DFT results

r2SCAN meta-GGA predicts that TiW4B6 in Cmmm has a resistivity × MFP, worst axis of 13.8 ×10⁻¹⁶ Ω m².
r2SCAN meta-GGA predicts that MnCu5Al2 in P4/mmm has a resistivity × MFP, worst axis of 25.1 ×10⁻¹⁶ Ω m².